According to r2SCAN on r2SCAN+rVV10 geometries, a surface Rh atom (bonded to 9 Rh, and to Cl of the adsorbate; level with the adsorbate-free surface's top heavy atom; one of 4 alike) beside reacted SiMe2Cl2 (split into C2H6ClSi (on Rh) and Cl (on Rh)) on bare Rh(111) (coverage 1.01 per nm²) (remark: other products may be lower) has a net Bader charge of the rhodium atom in the ground state of 0.06 e, a final-state Bader charge of Rh, including the core-hole charge of -0.06 e and a range of initial-state Rh 3d5/2 core-level shifts among like atoms (max − min) of 0.14 eV.